low-density amorphous structure of InGaZnO₄ at 5.24 grams per cubic centimetre, O atom (bonded to 1 Ga and 2 Zn; 3.77 Å from the defect) at interstitial H (charge -1; as a hydroxyl; nearest metals Ga at 2.4 Å, Zn at 2.5 Å, Zn at 2.5 Å, In at 2.6 Å and In at 3.1 Å) by HSE06 on r²SCAN geometries (remark: such values missed their lab check; a learned potential made the glass; metals trap two of the electrons, and in HSE06 such forms are almost never as stable as charge +1; includes a lasting rearrangement of the glass) → electric quadrupole coupling constant C_Q of the O-17 nucleus 4.57 MHz